At the PET-OMAD-S (machine-learned potential) level, TiMoC2 [P4/mmm] shows a shear modulus (Hill average) of 152.2 GPa, a Young's modulus (Hill average) of 386.2 GPa, an elastic constant C11 of 481.4 GPa, an elastic constant C12 of 220.6 GPa, an elastic constant C13 of 128.5 GPa and an elastic constant C33 of 585.6 GPa. At the rev-vdW-DF2 level, 1T-SnSe2 [P-3m1] shows a shear modulus (Hill average) of 18.15 GPa, a Young's modulus (Hill average) of 45.84 GPa, an elastic constant C11 of 97.96 GPa, an elastic constant C12 of 27.51 GPa and an elastic constant C13 of 16.98 GPa. According to r2SCAN meta-GGA, HgZnSe2 [P63mc] has a shear modulus (Hill average) of 19.57 GPa, a Young's modulus (Hill average) of 52.55 GPa, an elastic constant C11 of 78.98 GPa, an elastic constant C12 of 43.15 GPa and an elastic constant C13 of 39.08 GPa. According to GFN1-xTB (tight binding), inverse spinel magnesium gallate [Imma] has a shear modulus (Hill average) of 57.46 GPa, a Young's modulus (Hill average) of 148.6 GPa, a Poisson's ratio (Hill average) of 0.293, a longitudinal speed of sound in a polycrystal of 6.209 km/s, a transverse speed of sound in a polycrystal of 3.360 km/s and an elastic Debye temperature of 508.0 K. At the PET-OMat-S (machine-learned potential) level, CuPt-ordered Ga2PAs shows a shear modulus (Hill average) of 42.57 GPa, a Young's modulus (Hill average) of 105.0 GPa, an elastic constant C11 of 128.7 GPa, an elastic constant C12 of 37.51 GPa, an elastic constant C13 of 29.51 GPa and an elastic constant C33 of 140.5 GPa. At the SevenNet-0 (machine-learned potential) level, Sn2CdZnO4 [P4/mmm] shows a shear modulus (Hill average) of 24.48 GPa, a Young's modulus (Hill average) of 68.71 GPa, an elastic constant C11 of 173.5 GPa, an elastic constant C12 of 103.7 GPa, an elastic constant C13 of 95.53 GPa and an elastic constant C33 of 140.7 GPa. According to SevenNet-l3i5+D3(BJ) (machine-learned potential), Zn2PCl [P3m1] has a shear modulus (Hill average) of 10.80 GPa, a Young's modulus (Hill average) of 29.29 GPa, an elastic constant C11 of 83.07 GPa, an elastic constant C12 of 45.14 GPa, an elastic constant C13 of 14.17 GPa and an elastic constant C33 of 35.80 GPa. According to r²SCAN+D3(BJ)-ATM, Cs2PdC2 [P-3m1] has a shear modulus (Hill average) of 12.66 GPa, a Young's modulus (Hill average) of 33.65 GPa, an elastic constant C11 of 34.87 GPa, an elastic constant C12 of 19.02 GPa and an elastic constant C13 of 10.44 GPa. At the r²SCAN+rVV10 level, B1 lead sulfide shows a shear modulus (Hill average) of 33.14 GPa, a Young's modulus (Hill average) of 84.08 GPa and a Poisson's ratio (Hill average) of 0.269. Measurements on it find a shear modulus of 34.3 GPa (isotropic-solid value), a Young's modulus of 70.2 GPa (300 K, ultrasonic pulse-echo) and a Poisson's ratio of 0.27 (polycrystal, PECS sintered). At the MACE-MPA-0+D3(BJ) (machine-learned potential) level, In2GaAlO6 [R3] shows a shear modulus (Hill average) of 84.48 GPa, a Young's modulus (Hill average) of 218.2 GPa, an elastic constant C11 of 333.7 GPa, an elastic constant C12 of 153.6 GPa, an elastic constant C13 of 98.11 GPa and an elastic constant C33 of 238.9 GPa. According to SevenNet-0 (machine-learned potential), LiFeSb [P4/nmm] has a shear modulus (Hill average) of 23.05 GPa, a Young's modulus (Hill average) of 61.92 GPa, an elastic constant C11 of 98.35 GPa, an elastic constant C12 of 53.16 GPa, an elastic constant C13 of 44.03 GPa and an elastic constant C33 of 112.7 GPa. According to PET-MAD-S 1.6+D3(BJ) (machine-learned potential), TaN (tantalum nitride) [I41md] has a shear modulus (Hill average) of 245.5 GPa, a Young's modulus (Hill average) of 570.1 GPa, an elastic constant C11 of 647.4 GPa, an elastic constant C12 of 111.8 GPa, an elastic constant C13 of 100.1 GPa and an elastic constant C33 of 607.5 GPa. Experiment gives TaN (hexagonal) a Young's modulus of 590 GPa. At the DFT (PBE) level, ZrNiSn (zirconium nickel tin) [F-43m] (in the ZrPtSn lattice) shows a shear modulus (Hill average) of 48.50 GPa, a Young's modulus (Hill average) of 116.4 GPa, an elastic constant C11 of 136.8 GPa, an elastic constant C12 of 28.61 GPa and an elastic constant C44 of 45.08 GPa. In experiments on unstrained ZrNiSn (half-Heusler, F-43m), the shear modulus is 85 GPa (isotropic polycrystal, printed as c44, RUS) and the Young's modulus is 214 GPa (polycrystal, PECS sintered, RUS). At the PET-OMat-S (machine-learned potential) level, TaWC2 [P4/mmm] shows a shear modulus (Hill average) of 166.4 GPa, a Young's modulus (Hill average) of 429.1 GPa, an elastic constant C11 of 547.1 GPa, an elastic constant C12 of 287.1 GPa, an elastic constant C13 of 175.6 GPa and an elastic constant C33 of 687.0 GPa. At the PET-MAD-S 1.6 (machine-learned potential) level, Pd2SnSi [Pmn21] shows a shear modulus (Hill average) of 46.69 GPa, a Young's modulus (Hill average) of 123.2 GPa, a Poisson's ratio (Hill average) of 0.319, a longitudinal speed of sound in a polycrystal of 4.483 km/s, a transverse speed of sound in a polycrystal of 2.312 km/s and an elastic Debye temperature of 299.2 K. At the PET-OMat-S (machine-learned potential) level, La2NiVO6 [P4/mmm] shows a shear modulus (Hill average) of 44.48 GPa, a Young's modulus (Hill average) of 122.4 GPa, an elastic constant C11 of 297.1 GPa, an elastic constant C12 of 68.51 GPa, an elastic constant C13 of 118.5 GPa and an elastic constant C33 of 282.4 GPa. At the PET-OMAD-S (machine-learned potential) level, YGaAlN3 [P1] shows a shear modulus (Hill average) of 67.65 GPa, a Young's modulus (Hill average) of 178.1 GPa, a highest zone-centre vibration of the computed cell of 743.9 cm⁻¹ and an energy relative to the Cc order of 1.279 meV/atom. At the PET-OMat-S (machine-learned potential) level, Ag2CuAl2 [R3m] shows a shear modulus (Hill average) of 34.75 GPa, a Young's modulus (Hill average) of 93.06 GPa, an elastic constant C11 of 138.7 GPa, an elastic constant C12 of 73.40 GPa, an elastic constant C13 of 66.68 GPa and an elastic constant C33 of 181.6 GPa. At the DFT-LDA level, MnBr2 (manganese(II) bromide) [P-3m1] (remark: not the ground state) shows a shear modulus (Hill average) of 13.54 GPa, a Young's modulus (Hill average) of 34.73 GPa, an elastic constant C11 of 67.25 GPa, an elastic constant C12 of 21.67 GPa, an elastic constant C13 of 12.73 GPa and an elastic constant C33 of 30.86 GPa. According to DFT (PBE), zinc-blende SiGe [F-43m] has a shear modulus (Hill average) of 55.87 GPa, a Young's modulus (Hill average) of 133.9 GPa, an elastic constant C11 of 130.1 GPa, an elastic constant C12 of 45.75 GPa and an elastic constant C44 of 67.46 GPa. According to PET-OMat-S (machine-learned potential), Zr2SnPtS8 [C2/c] has a shear modulus (Hill average) of 20.43 GPa, a Young's modulus (Hill average) of 51.36 GPa, a highest zone-centre vibration of the computed cell of 324.3 cm⁻¹ and an energy relative to the C2/m order with 67% unlike pairs of -3.962 meV/atom. At the PET-MAD-S 1.6 (machine-learned potential) level, GaSb (gallium antimonide) [I-4m2] shows a shear modulus (Hill average) of 28.99 GPa, a Young's modulus (Hill average) of 74.69 GPa and an energy relative to the zinc blende structure of 300.1 meV/atom. As measured, GaSb (cubic, F-43m) has a Young's modulus of 76 GPa (298 K). As measured, GaSb (phase not stated) has a shear modulus of 34.2 GPa (isotropic average). According to PET-OMat-S (machine-learned potential), Co3Ge2Se2 [R-3m] has a shear modulus (Hill average) of 52.86 GPa, a Young's modulus (Hill average) of 133.9 GPa, an elastic constant C11 of 166.1 GPa, an elastic constant C12 of 58.13 GPa, an elastic constant C13 of 63.92 GPa and an elastic constant C33 of 155.0 GPa. According to DFT (PBEsol), FeSi-type ruthenium monosilicide has a shear modulus (Hill average) of 110.4 GPa, a Young's modulus (Hill average) of 285.8 GPa, an elastic constant C11 of 330.4 GPa, an elastic constant C12 of 181.6 GPa and an elastic constant C44 of 143.9 GPa.